Cr2 Hf2 N7 Ti3 (space group R3m) by r²SCAN+rVV10 -> average DOS within approximately ±0.4 eV of the Fermi level 0.299 states/eV per atom, DOS spin polarization near E<sub>F</sub> -21.49 %, largest on-site spin moment 2.388 μB
Ag4 S6 Si1 Sn1 (space group Cm) by DFT (PBEsol) -> average DOS within approximately ±0.4 eV of the Fermi level 0.125 states/eV per atom
C2 N2 S1 Sc8 Se3 (space group C2/m), -4.5% biaxial strain in the (001) plane by DFT (PBEsol) -> average DOS within approximately ±0.4 eV of the Fermi level 0.261 states/eV per atom, E<sub>strained</sub> − E<sub>unstrained</sub> 59.73 meV atom⁻¹, average in-plane stress (σ<sub>xx</sub> + σ<sub>yy</sub>)/2 (tensile > 0) -14.73 GPa
Al6 Co2 Ir1 Rh2 Ru1 (space group Pmm2) by vdW-DF-C09 -> average DOS within approximately ±0.4 eV of the Fermi level 0.303 states/eV per atom
Pd1 Pt1 Ti10 (space group C2/m) by DFT (r2SCAN) -> average DOS within approximately ±0.4 eV of the Fermi level 1.284 states/eV per atom, Voigt–Reuss–Hill shear modulus 42.64 GPa, Hill-averaged Young's modulus 115.7 GPa, ν<sub>VRH</sub> 0.357, polycrystalline longitudinal elastic wave velocity v<sub>l</sub> 5.396 km s⁻¹, polycrystalline shear wave velocity 2.547 km s⁻¹
Ga2AlN2P (space group P63mc), -1.5% uniaxial strain along [1-100] by hybrid DFT (HSE06) -> average DOS within approximately ±0.4 eV of the Fermi level 0.030 states/eV per atom
Ag6 Au1 Sc4 Zn1 (space group I4mm) by r²SCAN+rVV10+SOC -> average DOS within approximately ±0.4 eV of the Fermi level 0.304 states/eV per atom
Np1 Pd2 Si2 (space group I4/mmm) by rMS-RPBEl (remark: doubtful: the average over energy may be far from the value at the Fermi level itself, and can even change the other way) -> average DOS within approximately ±0.4 eV of the Fermi level 1.563 states/eV per atom
Sc1 Ta1 Zn4 (space group P6<sub>3</sub>mc) by DFT (r2SCAN) -> average DOS within approximately ±0.4 eV of the Fermi level 0.927 states/eV per atom, Voigt–Reuss–Hill shear modulus 68.76 GPa, Hill-averaged Young's modulus 173.8 GPa, elastic stiffness c11 216.6 GPa, elastic stiffness c12 81.67 GPa, elastic stiffness c13 72.96 GPa
Ag2 Al1 La1 Pb1 (space group I4mm), I4mm order with 50% unlike pairs by DFT (PBEsol) -> average DOS within approximately ±0.4 eV of the Fermi level 0.424 states/eV per atom
MgHfZnCd (space group I4/mmm) by DFT (r2SCAN) -> average DOS within approximately ±0.4 eV of the Fermi level 0.364 states/eV per atom, total energy with respect to the Pmmm-ordered phase -21.70 meV atom⁻¹
Ni10 Se4 Si1 Sn1 (space group Cmmm), -2.4% uniaxial strain along [001] by r²SCAN+rVV10 -> average DOS within approximately ±0.4 eV of the Fermi level 0.562 states/eV per atom, E<sub>strained</sub> − E<sub>unstrained</sub> 3.692 meV atom⁻¹, axial stress under uniaxial loading (tensile positive) -3.622 GPa
PbSi6C3Ge4 (space group R3m) by GFN1-xTB (tight binding) -> average DOS within approximately ±0.4 eV of the Fermi level 0.092 states/eV per atom
Ti1 W2 (space group P6<sub>3</sub>/mmc) by DFT (PBEsol) -> average DOS within approximately ±0.4 eV of the Fermi level 0.600 states/eV per atom
Ge2 Sb1 Se1 Te2 (space group Pm) by r²SCAN+rVV10 -> average DOS within approximately ±0.4 eV of the Fermi level 0.218 states/eV per atom
C2 Ga1 Mo3 (space group P6<sub>3</sub>/mmc) by DFT (PBEsol) -> average DOS within approximately ±0.4 eV of the Fermi level 0.658 states/eV per atom, Voigt–Reuss–Hill shear modulus 115.1 GPa, Hill-averaged Young's modulus 297.4 GPa, elastic stiffness c11 390.2 GPa, elastic stiffness c12 170.7 GPa, elastic stiffness c13 166.6 GPa
Fe1 Ni14 Pt1 (space group Amm2), -2.25% biaxial strain in the (100) plane by DFT (PBEsol) -> average DOS within approximately ±0.4 eV of the Fermi level 1.416 states/eV per atom, DOS spin polarization near E<sub>F</sub> -56.75 %, largest on-site spin moment 2.675 μB, E<sub>strained</sub> − E<sub>unstrained</sub> 16.97 meV atom⁻¹, average in-plane stress (σ<sub>xx</sub> + σ<sub>yy</sub>)/2 (tensile > 0) -11.91 GPa
In5 Zn1 (space group Pmma), on the lattice of Mg5Zn by HSE12s -> average DOS within approximately ±0.4 eV of the Fermi level 0.412 states/eV per atom
Fe (space group Fm-3m), spins parallel by MS-B86bl -> average DOS within approximately ±0.4 eV of the Fermi level 1.008 states/eV per atom, DOS spin polarization near E<sub>F</sub> 9.78 %, largest on-site spin moment 0.764 μB [expt.: Fe (γ, Fm-3m): ordered moment = 0.7 μB (for Fe, neutron diffraction)]
Cu4 Ni1 Pt3 Sc4 Sn4 (space group P-43m) by DFT (LDA) -> average DOS within approximately ±0.4 eV of the Fermi level 0.381 states/eV per atom
Cd1 Pb3 Se4 (space group I4/mmm), I4mm order by hybrid DFT (HSE06) -> average DOS within approximately ±0.4 eV of the Fermi level 0.025 states/eV per atom
Au2 Pb1 Sn3 Sr3 (space group P-1), P1 order with 0% unlike pairs by DFT (PBEsol) -> average DOS within approximately ±0.4 eV of the Fermi level 0.417 states/eV per atom, relative energy taking the Cm atomic ordering with 33% unlike-species pairs as zero -0.948 meV atom⁻¹
GeIn4STe6 (space group P-3m1), -2% biaxial strain in the (0001) plane by rev-vdW-DF2 -> average DOS within approximately ±0.4 eV of the Fermi level 0.388 states/eV per atom, E<sub>strained</sub> − E<sub>unstrained</sub> 4.294 meV atom⁻¹, average in-plane stress (σ<sub>xx</sub> + σ<sub>yy</sub>)/2 (tensile > 0) -1.167 GPa
Fe3 Sn4 (space group C2/m) by DFT (PBEsol) -> average DOS within approximately ±0.4 eV of the Fermi level 0.703 states/eV per atom, largest on-site spin moment 2.098 μB
S7 Sn3 Te1 Zr1 (space group P3m1) by r²SCAN+rVV10 -> average DOS within approximately ±0.4 eV of the Fermi level 0.170 states/eV per atom
Ru6Cd5P (space group Immm), on the lattice of Ru6In5P by HISS -> average DOS within approximately ±0.4 eV of the Fermi level 0.531 states/eV per atom
MgPd2Zn (space group P4/mmm), P4/mmm order with 67% unlike pairs by MS0 (remark: doubtful: the k-mesh, or the interpolation on it, may be too coarse) -> average DOS within approximately ±0.4 eV of the Fermi level 0.247 states/eV per atom
Al3 Pu1 (space group R-3m) by hybrid DFT (HSE06) (remark: not the ground state) -> average DOS within approximately ±0.4 eV of the Fermi level 0.309 states/eV per atom, DOS spin polarization near E<sub>F</sub> -3.98 %, largest on-site spin moment 4.760 μB
Co1 Mo1 Ni2 Si4 W1 (space group P1) by hybrid DFT (HSE06) -> average DOS within approximately ±0.4 eV of the Fermi level 0.331 states/eV per atom
Nb1 Pd1 Si1 (space group Pnma), +2% biaxial strain in the (001) plane by HSE12 -> average DOS within approximately ±0.4 eV of the Fermi level 0.364 states/eV per atom, E<sub>strained</sub> − E<sub>unstrained</sub> 11.83 meV atom⁻¹, average in-plane stress (σ<sub>xx</sub> + σ<sub>yy</sub>)/2 (tensile > 0) 6.488 GPa
Au4 In4 Ni3 Pd1 Pt4 (space group I4mm) by DFT (LDA) -> average DOS within approximately ±0.4 eV of the Fermi level 0.417 states/eV per atom
In6 Sn1 Te10 (space group R-3m), on the lattice of SnSb6Te10 by rVV10 -> average DOS within approximately ±0.4 eV of the Fermi level 0.430 states/eV per atom